Calculated properties

Within HSE06, the (011) surface of BaY2CuO5 [Pnma] (ending in Cu over 2 O, from the bulk band edges) is found to have an IP of 5.7 eV.
Sb(Te) in alpha-gallium germanium telluride was studied in HSE06, where its (0/1-) acceptor level above the valence band equals 0.03 eV and its (0/1-) acceptor level below the conduction band equals 0.87 eV.
Within r2SCAN+rVV10, a random substitutional alloy of B0.964Sb0.036N [P6_3/mmc, hexagonal] (remark: The cell didn't keep the structure that is given, since its atoms moved up to 1.2 Å from their sites, so its values are those of a distorted form) is found to have a mean bond length dav(B–N) of 1.45 Å and a mean bond length dav(Sb–N) of 2.00 Å.
A random substitutional alloy of Sb1.75Y0.25S3 [Pnma, orthorhombic] was studied in HSE06, where its calculated energy band gap equals 2.1 eV.
Within HSE06, CaB5O8(OH)·H2O [P2_1/c, monoclinic] is found to have a calculated single-layer band gap of 7.30 eV.
Within r2SCAN, the (001) surface plane of V3Sc2Si4 [P4_12_12, tetragonal] (V-terminated, with Sc beneath) is found to have a workfunction of 3.6 eV.
O(N) in C6H4Ag2N8 [Pna2_1, orthorhombic] (site 4a at 0.15 0.28 0.47, in equilibrium with the phases into which the crystal would decompose) was studied in r2SCAN+rVV10 with HSE06 band edges, where its formation energy with the Fermi level at midgap equals 0.93 eV.
The (201) surface plane of Ga4Ca3Ge2 [C2/m, monoclinic] (terminated by a half layer of Ca, with Ga beneath) was studied in r2SCAN, where its mean E_surf equals 1.02 J/m² and its average of the principal surface stresses (mean of both faces, tension positive) equals -0.2 N/m.
Within r2SCAN, the (001) surface plane of Cr3Sc2Si4 [P4_12_12, tetragonal] (terminated by a half layer of Cr, with Sc beneath) is found to have a workfunction of 3.8 eV.
Cl(O) in tetragonal yttrium(III) phosphate was studied in r2SCAN with HSE06 band edges, where its (1+/1-) transition level above the valence band equals 4.50 eV and its (1+/1-) transition level below the conduction band equals 3.33 eV.
Within HSE06, Hf migration by the vacancy mechanism in GaAs [F-43m] (zinc-blende, on Ga's site, paired with a vacancy of Ga, charge -2) is found to have a migration barrier in all three dimensions of 2.00 eV and a highest saddle-point energy for solute jumps of 0.48 eV.
Within r2SCAN with HSE06 band edges, Ba on Rb's site in RbYO2 [R-3m] (in the growth that favours it most) (remark: further charges may be stable) is found to have a formation energy with the Fermi level at midgap of -0.20 eV.
Si on Al's site next to a vacancy of Al in alpha-Al2O3 [R-3c] was studied in PBE0 (remark: Si_Al–v_Al can rearrange into a lower defect; v_Al can rearrange into a lower defect), where its complex binding energy ((Si(Al)-Va(Al))^{•} formed from Si(Al)^{•} + Va(Al)^{×}, energy released on pairing) equals 0.73 eV, its complex binding energy ((Si(Al)-Va(Al))^{×} formed from Si(Al)^{•} + Va(Al)′, energy released on pairing) equals 1.06 eV, its complex binding energy ((Si(Al)-Va(Al))′ formed from Si(Al)^{•} + Va(Al)′′, energy released on pairing) equals 1.37 eV and its complex binding energy ((Si(Al)-Va(Al))′′ formed from Si(Al)^{•} + Va(Al)′′′, energy released on pairing) equals 1.62 eV.
Va(O) in CuBiO2 [P2_1/m, monoclinic] (site 2e at 0.8 0.25 0.92) was studied in r2SCAN+rVV10 with HSE06 band edges (remark: further charges may be stable), where its (2+/0) transition level above the valence band equals 0.83 eV and its (2+/0) transition level below the conduction band equals 1.00 eV.
Within r2SCAN, the (100) surface of La5Cu5O13 [P4/m] (ending in O over CuO) is found to have a workfunction of 5.1 eV.
Ti(i) migration in yttrium(III) fluoride [Pnma, orthorhombic] (orthorhombic, +4 charge state) was studied in r2SCAN, where its [0 1 0] migration barrier equals 1.43 eV and its three-dimensional diffusion barrier (upper limit) equals 1.72 eV.
Within r2SCAN+U, a random substitutional alloy of Ni1.167Zn1.833V2O8 [Cmce, orthorhombic] is found to have an average Ni–O bond length of 2.06 Å and an average Zn–O bond length of 2.09 Å.
Within r2SCAN+rVV10, Bi2AgO3F [P2_1/m, monoclinic] is found to have a NN Ag–O separation of 2.13 Å, a NN Bi–O separation of 2.13 Å and a NN Bi–F separation of 2.45 Å.
The (001) surface plane of Nb5S2 [I4/mmm, tetragonal] (S-terminated, with Nb beneath) was studied in r2SCAN+rVV10, where its vertical relaxation of surface sulfur (negative towards the centre of the slab) equals 0.01 Å.
The (121) surface plane of ScYS3 [Pnma, orthorhombic] (S-terminated, with 2 S beneath, from the bulk band edges) was studied in r2SCAN, where its conduction band minimum below the vacuum level equals 4.0 eV.
Within r2SCAN+rVV10, the (10-10) surface plane of MnNa6Te4 [P6_3mc, hexagonal] (Na-terminated, with 2 Na beneath) is found to have a sphere-integrated magnetisation of the outermost manganese atoms of 4.35 μ_B.
Within HSE06, a random substitutional alloy of Mo0.872Sn0.128S2 [R3m, rhombohedral] is found to have a calculated energy band gap of 0.2 eV.
Within r2SCAN, Zn(In)-O(P) in zinc-blende indium monophosphide [F-43m, cubic] is found to have a lowest energy found relative to the nearest-neighbour configuration for defects 4.9 Å apart in charge state 0 of 0.39 eV.
Fe(In) in AlInSb2 [I-42d, tetragonal] (in the growth that favours it most) was studied in r2SCAN+rVV10 with HSE06 band edges, where its formation energy with the Fermi level at midgap equals 1.28 eV.